Simulation summary

compound	space group	case	method	remark	result
amorphous Al2O3 surface bearing 7.2 OH groups per nm²	-	reaction O-H* + MoCl5 → O-MoCl4* + HCl at a full inhibitor layer of pivalic acid (bound by tBuCOOH + OH* → C5H9O2* + H2O; 3.6 per nm²), 10 Pa gas pressure, 1.11 nm² cell	transition-state theory on r2SCAN+rVV10	not checked against measurements; from a constrained structure, not a true saddle; one patch of a glass that a learned potential made; the slab has a lower form; with estimated vibrations	log10(ν / s⁻¹) of the reaction out of the adsorbed state at 400 °C 10.3; base-10 logarithm of the unimolecular rate constant from the adsorbed state in s⁻¹ at 400 °C -21.7
breakdown of CH2CH already adsorbed on nickel (111) into CH2* and CH*	-	-	optB88-vdW//rev-vdW-DF2	the same calculation in rev-vdW-DF2 missed its lab check	forward activation barrier from the adsorbed reactant 0.84 eV
gaseous Si2H3⁺	-	cation of: disilenyl radical	ωB97M-V//ωB97X-D3(BJ)	-	ground state multiplicity M 1
cubic Ag	Fm-3m	Sn_Ag at the (111) intrinsic stacking fault, with respect to the same site in the bulk	RPBE on rescaled r2SCAN geometries (VASP)	not checked against measurements	E_seg (hexagonal stacking, 1.2 Å from the fault midplane) -0.022 eV; site energy ΔE in a cubic (ABC) stacking environment, 3.6 Å from the central plane of the planar defect -0.003 eV
gas-phase EI fragmentation TeO2F + e⁻ → [TeO2]⁺ + F + 2e⁻	-	-	B2GP-PLYP-D3(BJ)//ωB97X-D3(BJ)	not checked against measurements	thermochemical threshold E_th(0 K) 13.08 eV
SiO2/strained-Si0.75Ge0.25(110) (in-plane lattice constant of Si)	-	Si dangling bond (backed by three O) (charge +1; 4.0 Å into the amorphous SiO2 from the interface; nearest its centre are Si at 0.0 Å, O at 1.6 Å and O at 1.6 Å) in a stack	PBEsol on HSE06 geometries	atoms' shifts narrowly missed their lab check; one small model of the interface; atoms move off their sites	initial-state Si 2p BE with the defect minus that without it, for one atom 3.0 Å from the defect center 0.64 eV; defect-induced O 1s core-level binding energy shift (initial-state approximation, single atom at 3.1 Å from the defect centre, lower-valued of 2 groups there) 0.47 eV; initial-state O 1s BE shift due to the defect for the atom with the higher of 2 distinct values 3.1 Å from its center 0.88 eV; initial-state Si 2p BE shift due to the defect for the atom with the 3rd highest of 3 distinct values 3.1 Å from its center 0.56 eV; defect-induced chemical shift of the silicon 2p binding energy (initial state, one atom, 2nd highest value among 3 environments at 3.1 Å from the defect centre) 1.31 eV; initial-state Si 2p BE shift due to the defect for the atom with the highest of 3 distinct values 3.1 Å from its center 1.47 eV
tetragonal WSi2	I4/mmm	Mo substituting for W at the (110) stacking fault, displacement vector 1/4[1-11]	RPBE on r2SCAN geometries	not checked against measurements	segregation energy at the site closest to the fault plane (negative = bound) -0.066 eV
LiTaO3	R3c	LiNbO3-type structure, in tension along [10-1-1], other stresses relaxed	r2SCAN meta-GGA	-	separation of the tantalum–oxygen neighbours most extended by the load at 0% applied tensile strain 2.068 Å; separation of the tantalum–oxygen neighbours most extended by the load at 1% applied tensile strain 2.096 Å; separation of the tantalum–oxygen neighbours most extended by the load at 2.5% applied tensile strain 2.148 Å; separation of the tantalum–oxygen neighbours most extended by the load at 5% applied tensile strain 2.249 Å; separation of the tantalum–oxygen neighbours most extended by the load at 6.2% applied tensile strain 2.304 Å; separation of the tantalum–oxygen neighbours most extended by the load at 7.5% applied tensile strain 2.360 Å
reaction NbH3Cp2* → NbH2Cp2* + H* on Si-terminated NbSi2(10-12) precovered with 4.9 I per nm²	-	2.05 nm² surface supercell	harmonic transition-state theory on RPBE//rev-vdW-DF2	the surface itself rearranges; the barrier may be far too high, as the path may not begin at the reactant's lowest pose; the layer rearranges into a higher form than its reference, and a lower one may exist; may be too fast, as any rise to the separated fragments isn't counted; the reactant is unbound in this method, so this means little	lg(k_fwd/s⁻¹) at 200 °C -16.3; lg(k_fwd/s⁻¹) at 300 °C -11.5; lg(k_fwd/s⁻¹) at 400 °C -8.1
InAs	-	O incorporated on the As sublattice (O_As)	HSE06 hybrid DFT	-	O–In nearest-neighbour bond length for charge +1 2.22 Å; off-center distance of the O dopant, charge state +1 0.45 Å
wurtzite Al0.67Sc0.33N with Ge on 6.25% of the cation sites and compensating vacancies on 2.08% of the cation sites	-	stress-free, one quasi-random Al28Sc16Ge3N48 cell, uniform polarization reversal through the layered hexagonal structure	r2SCAN+rVV10	-	mean anion displacement relative to the cations 1.036 Å; effective anion charge averaged over the switching path -3.03 e
2H-WSe2	P63/mmc	Cl incorporated on the Se sublattice (Cl_Se)	DD-RSH-CAM	-	Cl–W nearest-neighbour bond length for charge +1 2.44 Å; off-center distance of the Cl dopant, charge state +1 0.12 Å; Cl–W nearest-neighbour bond length for charge 0 2.46 Å; off-center distance of the Cl dopant, charge state 0 0.10 Å
extra Al atom in FSG dielectric (SiOF) (7% F)	-	charge state +2, ground-state site in each structural model, averaged over models	r2SCAN meta-GGA	this method missed its lab check; the glass is a bond-switching model	distance between Al and the closest atom 1.94 Å
the aqueous equilibrium [Fe(C3H4N2)(H2O)5]³⁺ ⇌ [Fe(C3H4N2)(OH)(H2O)4]²⁺ + H⁺	-	ligand, in any protonation state: imidazole	r2SCAN-D4/SMD//B3LYP-D4 with no outer waters and a literature proton hydration energy	the same calculation in ωB97M-V/SMD missed its lab check; the method's mean absolute error on like measurements is 4.0 log units	acid ionization constant (pK_a) at 25 °C -7.2
polar orthorhombic (Pca21) ZrO2 with Sb on 6.25% of the cation sites and compensating vacancies on 1.56% of the O sites	-	stress-free, one quasi-random Zr30Sb2O63 cell, single domain, axis 1 the long one and 3 along the polarization as counted from fluorite	DFT (PBEsol)	not checked against measurements	piezoelectric tensor component d33 -2.1 pm/V; piezoelectric tensor component d31 -2.5 pm/V; piezoelectric tensor component d32 -3.1 pm/V; piezoelectric tensor component d15 -3.6 pm/V; piezoelectric tensor component d24 9.4 pm/V; film piezoelectric modulus d33,f under substrate clamping, along c -3.95 pm/V
adsorbate-free Ru(0001)	-	reaction Pt(MeCp)Me3 → Pt(MeCp)Me2* + Me* (dissociative adsorption), surface cell area 1.01 nm²	r2SCAN+rVV10	-	ΔZPE‡ (transition state minus adsorbed state) -0.08 eV; zero-point vibrational contribution to the energy of the activated complex, relative to the separated reactants -0.11 eV; ZPE contribution to the adsorption energy of the precursor state before reaction -0.03 eV
H_i in a-In-Ga-Zn-O (In:Ga:Zn = 2:1:2)	-	E_F − E_CBM = 0, Δμ = 0 with respect to ½H2	HSE06 (relaxed in HSE06)	a learned potential made the glass; not checked against measurements	formation energy standard deviation among defect sites, charge +1 0.23 eV; SD over sites of the formation energy E_f in the -1 charge state (non-hydride configurations excluded at -1) 0.30 eV
cubic ZnTe	F-43m	lithium interstitial at an intrinsic-type stacking fault with (111) fault plane, charge state +1	PBEsol on r2SCAN geometries	not checked against measurements	minimum segregation energy over sites in the planar fault, for the side of the polar fault on which the defect has the lower energy, negative if bound to the fault -0.022 eV
TiF4/Ge(100)-p(2×2), clean surface with buckled dimers	-	undissociated, 0.78 molecules/nm²	r2SCAN+rVV10	-	surface deformation energy 0.29 eV; adsorbate preparation energy 1.44 eV; interaction energy between the deformed adsorbate and the deformed surface -2.40 eV; ΔE_c,nl on adsorption (nonlocal dispersion term) -0.29 eV; change in zero-point vibrational energy on adsorption 0.00 eV; highest adsorbate harmonic frequency 788 cm⁻¹
the reaction MoO(NH)Cl3* → MoO(NH)Cl2* + Cl* on Mo/N-terminated β-Mo2N(001)	-	-	RPBE//rev-vdW-DF2	this method puts whole depositions too far uphill	energy of reaction with all species adsorbed separately -0.72 eV
gaseous CrF	-	name: chromium monofluoride	ωB97M-V without VV10//ωB97X-D3(BJ)	-	dipole moment μ 4.27 D
the reactant complex of the gas-phase silylation InCl3 + SiH2Cl2 → In(SiHCl2)Cl2 + HCl	-	singlet	PW6B95-D3(BJ)//ωB97X-D3(BJ)	not checked against measurements	relative enthalpy at 298 K (vs. separated reactants) -34.4 kJ/mol
the gas-phase reaction SnCl3(OMe) → SnCl2(OMe) + Cl	-	-	a collision-limit estimate on CCSD(T)//PBE0-D3(BJ)	not checked against measurements	upper limit of log10 k∞ (k∞ in s⁻¹) at 200 °C -21.3; upper limit of log10 k∞ (k∞ in s⁻¹) at 300 °C -14.6; upper limit of log10 k∞ (k∞ in s⁻¹) at 400 °C -9.9
a-In–Ga–Zn–O with cation ratio In:Ga:Zn = 2:2:1	-	O atom (bonded to 2 In and 1 Zn at 1.91 to 2.09 Å), defect-free, melt-quenched sample 4	LAK on r2SCAN geometries	such values missed their lab check; a learned potential made the glass	NQCC C_Q for ¹⁷O 5.45 MHz
amorphous Ta2O5 surface bearing 4.7 OH per square nanometer	-	etch step *Ta + *OH + HF(g) → *Ta-F + H2O(g) (HF turning OH into H2O), at a site with one Ta that starts bonded to O at 1.88, O at 1.93, O at 1.98, O at 2.01, O at 2.02 and O at 2.14 Å, 1.27 nm² cell	r2SCAN+rVV10	not checked against measurements; a higher saddle may lie on the way; one patch of a glass that a learned potential made; the saddle covers only a later part of the step; the surface is metastable, as it has a lower form	activation barrier relative to the adsorbed reactants 0.36 eV; ΔE_TS vs. isolated reactants -0.56 eV
wurtzite GaN with Sc on 41.7% of the cation sites	-	(0001) film at +2% biaxial strain, one quasi-random Ga28Sc20N48 cell, single domain	DFT (PBEsol)	the same calculation in r2SCAN+rVV10 missed its lab check	d33,eff of a clamped film along the film normal 20.38 pm/V
a-In–Ga–Zn–O with cation ratio In:Ga:Zn = 1:1:4	-	Ga atom (bonded to 4 O; 3.79 Å from the defect) at an O vacancy (charge 0; the missing O was bonded to 1 In, 1 Ga and 2 Zn; nearest metals Ga at 1.6 Å, Zn at 1.7 Å, In at 2.4 Å, Zn at 2.6 Å and Zn at 3.3 Å)	r2SCAN meta-GGA	such values missed their lab check; a learned potential made the glass	⁷¹Ga NMR quadrupolar coupling parameter C_Q 11.1 MHz; electric-field-gradient (EFG) asymmetry η 0.44
reaction Zn(iPr-amd)(C2H5)* → Zn(C2H5)* + iPr-amd* on Cu(111)	-	iPr-amd: N,N'-diisopropylacetamidinate	harmonic transition-state theory on RPBE//rev-vdW-DF2	the reactant is unbound in this method, so this means little	lg(k_fwd/s⁻¹) at 200 °C 13.0; lg(k_fwd/s⁻¹) at 300 °C 13.1; lg(k_fwd/s⁻¹) at 400 °C 13.1
the reaction Al(C2H5)3I* + TiI3* → Al(C2H5)2I* + Ti(C2H5)I3* on Al-terminated Al3Ti(110)	-	-	rev-vdW-DF2	this method puts whole depositions too far uphill	energy of reaction with all species adsorbed separately -0.37 eV
hexagonal Zr5AlPb3	P63/mcm	r²SCAN geometry	PBEsol + Boltzmann transport with a constant relaxation time	the same calculation in r2SCAN missed its lab check on Hall coefficients for a constant mean free path; the mean Hall coefficient's sign depends on the scattering that is assumed; so anisotropic that a polycrystal's value can lie far from the mean	ordinary Hall coefficient for B ∥ a and ω_cτ ≪ 1 at 295 K (R_H < 0 for electrons) -2.27 ×10⁻¹⁰ m³/C; weak-field ordinary Hall constant at 295 K for a c-axis field (positive if hole-like) 10.5 ×10⁻¹⁰ m³/C; orientationally averaged weak-field ordinary Hall coefficient at 295 K 1.98 ×10⁻¹⁰ m³/C
the gas-phase reaction CoCl2(tmeda) → CoCl(tmeda) + Cl	-	tmeda: tetramethylethylenediamine	a collision-limit estimate on r2SCAN-D4//PBE0-D3(BJ)	not checked against measurements	upper limit of log10 k∞ (k∞ in s⁻¹) at 200 °C -28.1; upper limit of log10 k∞ (k∞ in s⁻¹) at 300 °C -20.2; upper limit of log10 k∞ (k∞ in s⁻¹) at 400 °C -14.7
the gas-phase dissociative ionization e⁻ + Zn(OiPr)2 → Zn(OiPr) + OiPr⁺ (rearranged) + 2 e⁻	-	-	ωB97M-V//ωB97X-D3(BJ)	not checked against measurements	thermochemical threshold E_th(0 K) 9.21 eV